First-principles data

With DFT (r2SCAN), we obtain for nitrogen substituting for carbon (site 2 of 4) in Ti5NbC6 (P2/m) (1 out of 24) a substitution energy of -1.99 eV.
Calculations on Sb substituting for Se (site 1 of 4) in Zn3In2Se6 (R3) (1 in 18) with DFT (PBEsol) yield a substitution energy of 2.08 eV.
Calculations on W substituting for Ta (site 2 of 2) in Ti3Ta2NbRu6 (P4mm) (1 in 4) with DFT (PBEsol) yield a substitution energy of 1.20 eV.
With DFT (PBEsol), we obtain for Ir substituting for Pd in L12 PdCu3 (Pm-3m) (1 in 8) a substitution energy of 0.97 eV.
With r2SCAN+rVV10, we obtain for indium substituting for tin (6-fold site) in Sn4SbP2 (R-3m) (1 out of 16) (remark: doubtful: it includes the strain energy of another functional's geometry) a substitution energy of -0.16 eV.
With PET-MAD-S 1.6 (machine-learned potential), we obtain for lead substituting for tantalum in MoNb2Ta2P5 (P-6m2) (1 out of 6) a substitution energy of 4.88 eV.
Calculations on rhodium substituting for germanium (site 2 of 2) in alpha-Ge3N4 (1 out of 12) with DFT (LDA) (remark: doubtful: it includes the strain energy of another functional's geometry) yield a substitution energy of 4.33 eV.
With DFT (PBEsol), we obtain for arsenic substituting for cobalt (6-fold site) in Co7Hf4Ge6 (Im-3m) (1 out of 14) a substitution energy of 3.70 eV.
With PET-OMat-S (machine-learned potential), we obtain for strontium substituting for lanthanum in NiVLaP2 (I-4m2) (1 out of 5) a substitution energy of 0.66 eV.
Calculations on gallium substituting for silicon (9-fold site) in Zr5Si3 (Fmmm) (1 out of 12) with DFT (LDA) (remark: doubtful: it includes the strain energy of another functional's geometry) yield a substitution energy of 0.95 eV.
With r2SCAN+SOC, we obtain for zinc substituting for palladium in L12 Pd3Ti (1 out of 24) a substitution energy of 1.03 eV.
Calculations on Ta substituting for Ca in CaCuO2 (P4/mmm) (1 in 8) with hybrid DFT (HSE06) (remark: doubtful: this method may have relaxed the cell to another structure than the given one) yield a substitution energy of -1.22 eV.
With DFT (r2SCAN), we obtain for Sn substituting for Ga in Ga2Se5 (I4/m) (1 in 8) a substitution energy of 1.60 eV.
With PET-OMat-S (machine-learned potential), we obtain for Cd substituting for Ti in Ti2Pd3 (C2/m) (1 in 12) a substitution energy of 0.56 eV.
Calculations on Te substituting for Ga in GaS (R-3m) (1 in 14) with r2SCAN+D3(BJ) yield a substitution energy of 4.09 eV.
Calculations on antimony substituting for tellurium in Hg2CdSe2Te (Cm) (1 out of 6) with DFT (r2SCAN) yield a substitution energy of 1.44 eV.
With MACE-MPA-0 (machine-learned potential), we obtain for Sc substituting for Y in Y3MnAl3Si2 (P-62m) (1 in 9) (remark: not the ground state) a substitution energy of 0.10 eV.
Calculations on Bi substituting for Co in Heusler FeCo2Ge (Fm-3m) (1 in 16) with GAM (remark: doubtful: it includes the strain energy of another functional's geometry) yield a substitution energy of 5.46 eV.
Calculations on Hf substituting for Ti (8-fold site) in Ti5Sb3 (P63/mcm) (1 in 20) with DFT (PBEsol) yield a substitution energy of 0.42 eV.
With rVV10, we obtain for tantalum substituting for niobium in Ir3NbY2 (P63/mmc) (1 out of 6) (remark: doubtful: it includes the strain energy of another functional's geometry) a substitution energy of -0.17 eV.
Calculations on lead substituting for mercury in cinnabar (HgS) (1 out of 12) with r2SCAN+rVV10 yield a substitution energy of -0.40 eV.
With DFT (r2SCAN), we obtain for germanium substituting for arsenic in NaRb2As (P63/mmc) (1 out of 8) a substitution energy of 2.16 eV.
With DFT (LDA), we obtain for silicon substituting for arsenic in ordered GaP0.75As0.25 (Cmc21) (1 out of 4) (remark: doubtful: it includes the strain energy of another functional's geometry) a substitution energy of 1.48 eV.
With rSCAN, we obtain for yttrium substituting for hafnium in half-Heusler RhHfAs (1 out of 8) (remark: doubtful: it includes the strain energy of another functional's geometry) a substitution energy of 0.22 eV.